Relaxed structures from a DFT study of a free-standing 3.92 nm thick (0001) film of Ta2N (P-3m1); 24 atomic layers, both faces Ta-terminated and cut 1.26 Å above the next N layer

They can include metastable forms, forms that only their symmetry keeps from distorting, and reference structures, such as a clean host or a free molecule. Many lattices were held, and may come from another functional.

A film (8 N and 16 Ta atoms), relaxed in PBEsol:
24
Lattice="3.0754 0 0 1.5377 2.6633 0 0 0 51.8" pbc="T T F"
Ta 3.075 1.776 7.799
N 0 0 8.99
Ta 1.538 0.888 10.199
Ta 3.075 1.776 12.576
N 0 0 13.808
Ta 1.538 0.888 15.038
Ta 3.075 1.776 17.421
N 0 0 18.644
Ta 1.538 0.888 19.866
Ta 3.075 1.776 22.25
N 0 0 23.485
Ta 1.538 0.888 24.718
Ta 3.075 1.776 27.082
N 0 0 28.315
Ta 1.538 0.888 29.55
Ta 3.075 1.776 31.934
N 0 0 33.156
Ta 1.538 0.888 34.379
Ta 3.075 1.776 36.762
N 0 0 37.992
Ta 1.538 0.888 39.224
Ta 3.075 1.776 41.601
N 0 0 42.81
Ta 1.538 0.888 44.001

A film (8 N and 16 Ta atoms), relaxed in r2SCAN:
24
Lattice="3.0754 0 0 1.5377 2.6633 0 0 0 51.8" pbc="T T F"
Ta 3.075 1.776 7.531
N 0 0 8.766
Ta 1.538 0.888 9.998
Ta 3.075 1.776 12.366
N 0 0 13.64
Ta 1.538 0.888 14.91
Ta 3.075 1.776 17.289
N 0 0 18.543
Ta 1.538 0.888 19.8
Ta 3.075 1.776 22.19
N 0 0 23.453
Ta 1.538 0.888 24.715
Ta 3.075 1.776 27.085
N 0 0 28.347
Ta 1.538 0.888 29.61
Ta 3.075 1.776 32
N 0 0 33.257
Ta 1.538 0.888 34.511
Ta 3.075 1.776 36.89
N 0 0 38.16
Ta 1.538 0.888 39.434
Ta 3.075 1.776 41.802
N 0 0 43.034
Ta 1.538 0.888 44.269
